DFT results

half-Heusler MnIrSb
functional: r2SCAN meta-GGA
volume: 19.1 Å³/atom

Y2BrCl2 (space group C2/m, #12)
functional: r²SCAN+rVV10
volume: 26.5 Å³/atom